First-principles data

Formula; Space group; System; Theory; Separation of the tungsten–selenium neighbours most extended by the load at 9.4% applied tensile strain [Å]
tungsten(IV) selenide (WSe₂); P6₃/mmc; 2H phase, stretched in the [0001] direction, transverse and shear stresses relaxed; r2SCAN+rVV10; 2.533